When ZnTiAs2O6 (Pm) is calculated with r²SCAN shifted to the HSE06 gap, the onset of direct absorption at 1 per μm is 4.21 eV, the calculated onset above band gap is 0.14 eV, the onset of direct absorption at 10 per μm is 4.24 eV, the direct absorption at 589 nm is 0.00 per μm and the efficiency of an ideal solar cell 0.5 μm thick by direct absorption is 0.0 %. We ran r2SCAN meta-GGA on Pd3Tl2S2 (R-3m) and found that its absorption of a small sphere in water (400 to 700 nm) is 21 μm²/μm³ and its absorption of a small sphere in water (700 to 1350 nm) is 8.2 μm²/μm³. When MnCrSe$_4$ (#10) is calculated with r²SCAN+rVV10, the formation energy is -0.69 eV per atom. We ran r²SCAN+rVV10 on silver(I) telluride (Ag$_2$Te) (#90) and found that its absorption of a small sphere in water (400 to 700 nm) is 7.2 μm²/μm³ and its absorption of a small sphere in water (700 to 1350 nm) is 1.9 μm²/μm³. When MgCuSi (#12) is calculated with r2SCAN meta-GGA, the mean Bader basin volume (Mg) is 6.0 Å³, the mean Bader basin volume (Cu) is 18.4 Å³ and the mean Bader basin volume (Si) is 21.5 Å³. When La12Co5Sn (Immm) is calculated with r2SCAN meta-GGA, the field gradient Vzz (Sn) is 4.16 ×10²¹ V/m² and the field gradient's asymmetry (Sn) is 0.49. When SrUMoO$_6$ (#15) is calculated with HSE06 hybrid DFT, the calculated band gap is 1.81 eV. We ran r2SCAN meta-GGA on Ca2TiIrO6 (P21/c) and found that its site moments (Ti) is -0.03 μB and its site moments (Ir) is 0.44 μB. We ran r²SCAN+U+rVV10 shifted to the HSE06 gap on MnF$_3$·3H$_2$O (#14) and found that its refractive index at 589 nm (at 40° from a) is 1.46, its refractive index at 589 nm (along b) is 1.47 and its refractive index at 589 nm (at 49° from c) is 1.51. When MgFeRu4Ga2 (P4/mmm) is calculated with r2SCAN meta-GGA, the volume is 13.5 Å³ per atom. When MnO(SO$_4$) (#2) is calculated with r²SCAN+U, the magnetic moment is 0.00 μB per atom. We ran r2SCAN meta-GGA on Hf$_2$WB$_6$ (#191) and found that its field gradient Vzz (B) is -0.38 ×10²¹ V/m², its field gradient's asymmetry (B) is 0.14, its quadrupole coupling size (B) is 0.369 MHz and its highest NQR line (B) is 0.185 MHz. When Fe$_4$Pt (#87) is calculated with r2SCAN meta-GGA, the interband ε2 (3 eV) is 13 and the interband ε2 (5 eV) is 6.2. We ran r2SCAN meta-GGA on IrPdAl2 (Fm-3m) and found that its unscreened plasma energy of free electrons is 7.28 eV, its lowest plasmon is 20.03 eV, its plasmonic quality −ε1/ε2 at 633 nm is 1.0, its sunlight absorbed by an opaque piece is 32 %, its daylight through a 10 nm film is 52 % and its mean interband ε2 from 800 to 2500 nm is 17. When Mn$_2$Cr$_3$O$_{12}$ (#14) is calculated with HSE06 hybrid DFT, the calculated least direct gap is 2.38 eV. When SrMgZn$_2$O$_4$ (#121) is calculated with r²SCAN shifted to the HSE06 gap, the onset of direct absorption at 1 per μm is 3.43 eV, the calculated onset above band gap is 0.35 eV, the onset of direct absorption at 10 per μm is 4.28 eV, the direct absorption at 589 nm is 0.00 per μm and the efficiency of an ideal solar cell 0.5 μm thick by direct absorption is 1.4 %. When ZnNiO(AsO$_4$) (#62) is calculated with HSE06 hybrid DFT, the calculated least direct gap is 2.05 eV. When Pd$_6$ZnAl (#65) is calculated with r2SCAN meta-GGA, the mean interband ε2 from 800 to 2500 nm is 49. We ran HSE06 hybrid DFT on InRbCs2Cl4 (P2/m) and found that its calculated band gap is 4.09 eV. We ran r2SCAN meta-GGA on Ce4ZrO10 (R-3m) and found that its volume is 12.9 Å³ per atom. We ran r²SCAN shifted to the HSE06 gap on Ba$_2$CuPuO$_6$ (#87) and found that its onset of direct absorption at 1 per μm is 3.34 eV, its calculated onset above band gap is 0.52 eV, its onset of direct absorption at 10 per μm is 3.64 eV, its direct absorption at 589 nm is 0.00 per μm and its efficiency of an ideal solar cell 0.5 μm thick by direct absorption is 1.9 %. We ran r2SCAN meta-GGA on Ti$_3$Fe$_8$Al (#156) and found that its resistivity times mean free path along worst axis is 20.7 ×10⁻¹⁶ Ω m² and its spin polarisation of current is 20 %. When BaPtCuGa (R3m) is calculated with r2SCAN meta-GGA, the interband ε2 (3 eV) is 5.0 and the interband ε2 (5 eV) is 4.4. We ran r²SCAN+rVV10 on InCuBaSe3 (Cmcm) and found that its elastic constant (C11) is 110 GPa, its elastic constant (C12) is 38.0 GPa, its elastic constant (C13) is 28.1 GPa, its elastic constant (C22) is 68.6 GPa, its elastic constant (C23) is 37.4 GPa and its elastic constant (C33) is 89.3 GPa. When Ir2CrGa (P4/mmm) is calculated with r2SCAN meta-GGA, the field gradient Vzz (Cr) is -1.20 ×10²¹ V/m², the field gradient's asymmetry (Cr) is 0.00, the quadrupole coupling size (Cr) is 4.35 MHz, the highest NQR line (Cr) is 2.17 MHz, the field gradient Vzz (Ga) is -3.20 ×10²¹ V/m² and the field gradient's asymmetry (Ga) is 0.00. When Na$_3$PdRh$_3$O$_8$ (#166) is calculated with r2SCAN meta-GGA, the electrons per atom (filled shells, Pd 4d) is 8.0, the band centre from the valence band top (filled shells, Pd 4d) is -4.50 eV, the electrons per atom (filled shells, Rh 4d) is 7.3, the band centre from the valence band top (filled shells, Rh 4d) is -2.35 eV, the electrons per atom (filled shells, O 2p) is 4.9 and the band centre from the valence band top (filled shells, O 2p) is -4.36 eV. When Gd$_2$MoO$_6$ (#142) is calculated with r2SCAN meta-GGA, the volume is 13.4 Å³ per atom. When Cu2GaAlS4 (I-42m) is calculated with r²SCAN shifted to the HSE06 gap, the refractive index at 589 nm (across c) is 2.61 and the refractive index at 589 nm (along c) is 2.68. We ran r2SCAN meta-GGA on Sc$_2$NiIr$_3$ (#166) and found that its resistivity times mean free path along worst axis is 12.3 ×10⁻¹⁶ Ω m². We ran r2SCAN meta-GGA on Tl$_2$Cr$_2$GeS$_6$ (#12) and found that its electron effective mass is 2.10 electron masses. We ran HSE06 hybrid DFT on SrBiF6 (R-3m) and found that its calculated least direct gap is 3.05 eV. We ran r2SCAN meta-GGA on NbCo$_7$ (#225) and found that its interband ε2 (0.5 eV) is 66, its interband ε2 (0.75 eV) is 60, its interband ε2 (1 eV) is 51, its interband ε2 (1.25 eV) is 59, its interband ε2 (1.5 eV) is 46 and its interband ε2 (2 eV) is 33.